Q: What does r2SCAN meta-GGA give for ZnLaSi [No. 47]?
A: The Si 3p electron count per atom (filled states) is 3.3 and the normalized first moment of the occupied Si 3p projected density of states about EF is -2.65 eV.

Q: What does r2SCAN meta-GGA give for AuSc3C [No. 221]?
A: The Sc 3d electron count per atom (filled states) is 1.8, the normalized first moment of the occupied Sc 3d projected density of states about EF is -1.97 eV, the Au 5d electron count per atom (filled states) is 9.6, the normalized first moment of the occupied Au 5d projected density of states about EF is -4.50 eV, the C 2p electron count per atom (filled states) is 3.6 and the normalized first moment of the occupied C 2p projected density of states about EF is -2.40 eV.

Q: What does r2SCAN meta-GGA give for AgNiY4 [No. 216]?
A: The Y 4d electron count per atom (filled states) is 2.1, the normalized first moment of the occupied Y 4d projected density of states about EF is -1.33 eV, the Ni 3d electron count per atom (filled states) is 8.9, the normalized first moment of the occupied Ni 3d projected density of states about EF is -2.09 eV, the Ag 4d electron count per atom (filled states) is 9.7 and the normalized first moment of the occupied Ag 4d projected density of states about EF is -4.92 eV.

Q: What does r2SCAN meta-GGA give for InCe2 [No. 194]?
A: The In 5p electron count per atom (filled states) is 2.1 and the normalized first moment of the occupied In 5p projected density of states about EF is -1.16 eV.

Q: What does r2SCAN+U give for VKOF3 [No. 12]?
A: The K 3p electron count per atom (filled states) is 6.0, the centroid of the occupied K 3p PDOS (E_VBM = 0) is -11.95 eV, the V 3d electron count per atom (filled states) is 2.9, the centroid of the occupied V 3d PDOS (E_VBM = 0) is -3.22 eV, the O 2p electron count per atom (filled states) is 4.6 and the centroid of the occupied O 2p PDOS (E_VBM = 0) is -3.04 eV.

Q: What does r2SCAN meta-GGA give for CuMgSr [No. 189]?
A: The Cu 3d electron count per atom (filled states) is 9.9 and the normalized first moment of the occupied Cu 3d projected density of states about EF is -2.88 eV.

Task: estimate the r2SCAN+rVV10 result for PuSc2Cl6 [No. 12].
Answer: Sc 3d electron count per atom (filled states) 1.6, centroid of the occupied Sc 3d PDOS (E_VBM = 0) -3.41 eV, Pu 6d electron count per atom (filled states) 1.8, centroid of the occupied Pu 6d PDOS (E_VBM = 0) -3.80 eV, Pu 5f electron count per atom (filled states) 5.5 and centroid of the occupied Pu 5f PDOS (E_VBM = 0) -0.97 eV

Q: What does r2SCAN meta-GGA give for Pt3Ni4V [No. 139]?
A: The V 3d electron count per atom (filled states) is 3.8, the normalized first moment of the occupied V 3d projected density of states about EF is -2.64 eV, the Ni 3d electron count per atom (filled states) is 8.8, the normalized first moment of the occupied Ni 3d projected density of states about EF is -1.99 eV, the Pt 5d electron count per atom (filled states) is 9.0 and the normalized first moment of the occupied Pt 5d projected density of states about EF is -3.99 eV.

Task: estimate the r2SCAN meta-GGA result for Sn2AlZr5 [No. 140].
Answer: Sn 5p electron count per atom (filled states) 3.1 and normalized first moment of the occupied Sn 5p projected density of states about EF -2.51 eV

Task: estimate the r2SCAN meta-GGA result for Ca3Y3Pd4 [Amm2].
Answer: Y 4d electron count per atom (filled states) 2.0, normalized first moment of the occupied Y 4d projected density of states about EF -2.11 eV, Pd 4d electron count per atom (filled states) 9.5 and normalized first moment of the occupied Pd 4d projected density of states about EF -3.34 eV

Q: What does r2SCAN+U give for VAlLiF6 [No. 163]?
A: The Al 3p electron count per atom (filled states) is 0.5, the centroid of the occupied Al 3p PDOS (E_VBM = 0) is -7.75 eV, the V 3d electron count per atom (filled states) is 3.4, the centroid of the occupied V 3d PDOS (E_VBM = 0) is -0.68 eV, the F 2p electron count per atom (filled states) is 5.7 and the centroid of the occupied F 2p PDOS (E_VBM = 0) is -6.43 eV.

Q: What does r2SCAN meta-GGA give for InPt7B2 [No. 21]?
A: The B 2p electron count per atom (filled states) is 2.5 and the normalized first moment of the occupied B 2p projected density of states about EF is -5.19 eV.

Task: estimate the r2SCAN meta-GGA result for Ga3Rh2Sc2 [No. 12].
Answer: Ga 4p electron count per atom (filled states) 2.3 and normalized first moment of the occupied Ga 4p projected density of states about EF -3.36 eV

Q: What does r2SCAN+rVV10 give for RbGeBrF2 [No. 11]?
A: The Rb 4p electron count per atom (filled states) is 6.0, the centroid of the occupied Rb 4p PDOS (E_VBM = 0) is -9.06 eV, the Ge 4s electron count per atom (filled states) is 1.6, the centroid of the occupied Ge 4s PDOS (E_VBM = 0) is -4.53 eV, the Ge 4p electron count per atom (filled states) is 1.2 and the centroid of the occupied Ge 4p PDOS (E_VBM = 0) is -2.89 eV.

Q: What does r2SCAN meta-GGA give for NiIn2 [Fddd]?
A: The Ni 3d electron count per atom (filled states) is 8.9, the normalized first moment of the occupied Ni 3d projected density of states about EF is -1.89 eV, the In 5s electron count per atom (filled states) is 1.2, the normalized first moment of the occupied In 5s projected density of states about EF is -5.50 eV, the In 5p electron count per atom (filled states) is 2.1 and the normalized first moment of the occupied In 5p projected density of states about EF is -3.85 eV.

Task: estimate the r2SCAN+rVV10 result for C15H17NO4 [P-1].
Answer: N 2p electron count per atom (filled states) 3.9 and centroid of the occupied N 2p PDOS (E_VBM = 0) -8.01 eV

Task: estimate the r2SCAN meta-GGA result for Ag6Y5La [No. 65].
Answer: Ag 4d electron count per atom (filled states) 9.7 and normalized first moment of the occupied Ag 4d projected density of states about EF -5.20 eV

Task: estimate the r2SCAN meta-GGA result for GaPd2Gd [No. 62].
Answer: Gd 5d electron count per atom (filled states) 2.0, normalized first moment of the occupied Gd 5d projected density of states about EF -2.59 eV, Gd 4f electron count per atom (filled states) 7.1, normalized first moment of the occupied Gd 4f projected density of states about EF -5.45 eV, Pd 4d electron count per atom (filled states) 9.3 and normalized first moment of the occupied Pd 4d projected density of states about EF -3.27 eV

Task: estimate the r2SCAN meta-GGA result for Pd5AuAl [P4/mmm].
Answer: Pd 4d electron count per atom (filled states) 9.4, normalized first moment of the occupied Pd 4d projected density of states about EF -2.40 eV, Au 5d electron count per atom (filled states) 9.7, normalized first moment of the occupied Au 5d projected density of states about EF -4.07 eV, Al 3p electron count per atom (filled states) 1.8 and normalized first moment of the occupied Al 3p projected density of states about EF -3.52 eV

Q: What does r2SCAN meta-GGA give for Y2RuIr3Si4 [P-4m2]?
A: The Si 3p electron count per atom (filled states) is 2.8 and the normalized first moment of the occupied Si 3p projected density of states about EF is -4.18 eV.

Task: estimate the r2SCAN meta-GGA result for Al2Pd8Sb [No. 12].
Answer: Pd 4d electron count per atom (filled states) 9.4, normalized first moment of the occupied Pd 4d projected density of states about EF -3.02 eV, Al 3p electron count per atom (filled states) 2.0, normalized first moment of the occupied Al 3p projected density of states about EF -3.90 eV, Sb 5s electron count per atom (filled states) 1.5 and normalized first moment of the occupied Sb 5s projected density of states about EF -10.28 eV

Task: estimate the r2SCAN meta-GGA result for In3Ni2Sc3 [No. 189].
Answer: In 5p electron count per atom (filled states) 2.4 and normalized first moment of the occupied In 5p projected density of states about EF -2.71 eV

Q: What does r2SCAN meta-GGA give for Ca2MgCu3As4 [P-4m2]?
A: The Cu 3d electron count per atom (filled states) is 9.8, the normalized first moment of the occupied Cu 3d projected density of states about EF is -3.37 eV, the As 4s electron count per atom (filled states) is 1.8, the normalized first moment of the occupied As 4s projected density of states about EF is -11.41 eV, the As 4p electron count per atom (filled states) is 4.4 and the normalized first moment of the occupied As 4p projected density of states about EF is -3.62 eV.

Q: What does r2SCAN meta-GGA give for Zn2PtLa [No. 63]?
A: The Zn 3d electron count per atom (filled states) is 10 and the normalized first moment of the occupied Zn 3d projected density of states about EF is -7.31 eV.